DFT results

r²SCAN run on (001) monoclinic SrBi2 surface in P2_1/m finished: WF = 3.27 eV
r²SCAN run on (120) tetragonal Zr3Si surface in P4_2/n finished: WF = 3.63 eV